Simulation summary

Crystal & Case & Method & Remark & Lower limit of log10 of the uptake rate on TiN(100) over that on Si$_{3}$N$_{4}$ at 350 °C & Upper-bound log10 uptake-rate ratio TiN(100)/Si$_{3}$N$_{4}$ at 350 °C \\
\hline
TiN(100) (bare) vs. a-Si$_{3}$N$_{4}$ (NH$_{2}$: 4.3 nm⁻², NH: 4.3 nm⁻²) & initial uptake of RuO4 after the inhibitor benzenethiol (100 Pa; a layer with a one-molecule gap in each cell wherever it stays), precursor at 10 Pa & transition-state theory on rev-vdW-DF2//r²SCAN+rVV10 (no better than guessing on published processes) & this method missed its lab check on sticking probabilities; first steps on ideal surfaces, not a film's selectivity; one patch of a glass that a learned potential made; the limits are for a further step that takes 1 s or no time; the slab has a lower form; this approach missed its lab check on selectivity; uptake on TiN(100) is rough & 7.8 & 10.1 \\